diamond cubic elemental silicon, complex formed by a B substitutional and the O interstitial, charge -1, C1 but nearly Cs symmetry, atom: the defect's B, with 4 Si as neighbours
functional: r²SCAN
maximum eigenvalue of the atom's 3×3 on-site Hessian block (all other atoms frozen): 15.9 eV/Å²
self-force constant along the middle principal axis with the rest of the lattice frozen: 14.2 eV/Å²
on-site IFC (softest axis, other atoms fixed): 12.2 eV/Å²

4H-SiC [P63mc], vanadium (V, which isn't a vacancy) on Si's site next to interstitial H, 4H polytype, charge +1, C1 but nearly Cs symmetry, atom: the defect's H, with 1 C and 1 V as neighbours
functional: r²SCAN
maximum eigenvalue of the atom's 3×3 on-site Hessian block (all other atoms frozen): 32.9 eV/Å²
self-force constant along the middle principal axis with the rest of the lattice frozen: 2.39 eV/Å²
on-site IFC (softest axis, other atoms fixed): 1.22 eV/Å²
harmonic zero-point energy difference (H minus D): 76 meV

quartz (silicon dioxide) [P3_221], C substituting for Si, charge +1, C1 symmetry, atom: the defect's C, with 3 O as neighbours
functional: r²SCAN
maximum eigenvalue of the atom's 3×3 on-site Hessian block (all other atoms frozen): 76.3 eV/Å²
self-force constant along the middle principal axis with the rest of the lattice frozen: 71.7 eV/Å²
on-site IFC (softest axis, other atoms fixed): 18.5 eV/Å²

monoclinic hafnium dioxide, complex formed by Si substituting for Hf and Ta substituting for Hf, charge +1, C1 symmetry, atom: the defect's Si, with 4 O as neighbours
functional: r²SCAN
maximum eigenvalue of the atom's 3×3 on-site Hessian block (all other atoms frozen): 40.8 eV/Å²
self-force constant along the middle principal axis with the rest of the lattice frozen: 37.2 eV/Å²
on-site IFC (softest axis, other atoms fixed): 26.1 eV/Å²

β-trisilicon tetranitride, complex formed by the O interstitial and the O interstitial, charge -1, C1 symmetry, atom: the defect's N, with 1 N and 2 Si as neighbours
functional: r²SCAN
maximum eigenvalue of the atom's 3×3 on-site Hessian block (all other atoms frozen): 53.4 eV/Å²
self-force constant along the middle principal axis with the rest of the lattice frozen: 21.0 eV/Å²
on-site IFC (softest axis, other atoms fixed): 10.0 eV/Å²

alpha-Al2O3 [R-3c], C on Al's site next to N on O's site, charge -2, C1 symmetry, atom: the defect's N, with 1 C and 3 Al as neighbours
functional: r²SCAN
maximum eigenvalue of the atom's 3×3 on-site Hessian block (all other atoms frozen): 85.8 eV/Å²
self-force constant along the middle principal axis with the rest of the lattice frozen: 15.9 eV/Å²
on-site IFC (softest axis, other atoms fixed): 8.74 eV/Å²